Within r2SCAN meta-GGA, GaRu2B (space group Cmcm, #63) (remark: metallic, and in good metals electrons carry most of the heat) is found to have a bulk-to-shear modulus ratio of 2.07, a speed of longitudinal sound waves of 6.61 km/s, a transverse wave speed cT of 3.58 km/s, a mean acoustic wave velocity of 4.00 km/s, a θD of 523 K and a minimum lattice thermal conductivity of 1.5 W/mK.
Within r2SCAN meta-GGA, PtLaRbO3 (space group C2/m, #12) is found to have a per-atom electron population of the occupied Rb(4p) states of 5.9, a mean energy of the filled rubidium 4p states measured from the valence band edge of -11.17 eV, a per-atom electron population of the occupied La(5d) states of 1.2, a mean energy of the filled lanthanum 5d states measured from the valence band edge of -3.84 eV, a per-atom electron population of the occupied La(4f) states of 0.2 and a mean energy of the filled lanthanum 4f states measured from the valence band edge of -2.67 eV.
Ni6GeS2 (space group I4mm, #107) was studied in r2SCAN meta-GGA, where its per-atom electron population of the occupied S(3p) states equals 4.6 and its barycentre of the filled part of the S 3p band referenced to the Fermi energy equals -5.70 eV.
C8H6O4S2W (space group P-1, #2) was studied in r2SCAN+rVV10, where its per-atom electron population of the occupied O(2p) states equals 4.4, its mean energy of the filled oxygen 2p states measured from the valence band edge equals -6.71 eV, its per-atom electron population of the occupied S(3p) states equals 4.2 and its mean energy of the filled sulfur 3p states measured from the valence band edge equals -2.72 eV.
GaRuMo6 (space group Pm-3, #200) was studied in r2SCAN meta-GGA, where its magnetic moment equals 0.1 μ_B/atom.
CsBrO3 (space group R3m, #160) was studied in r2SCAN + SOC, where its r2SCAN band gap with spin-orbit coupling equals 4.51 eV.
V4O13As2 (space group P1, #1) was studied in r2SCAN meta-GGA, where its single-crystal elastic constant C24 equals 14.7 GPa, its single-crystal elastic constant C25 equals -7.1 GPa, its single-crystal elastic constant C26 equals -16.3 GPa, its single-crystal elastic constant C34 equals 13.0 GPa, its single-crystal elastic constant C35 equals -10.1 GPa and its single-crystal elastic constant C36 equals 3.4 GPa.
Within HSE06 hybrid DFT, Cs3AuCl2 (space group Immm) is found to have a calculated band gap of 3.7 eV.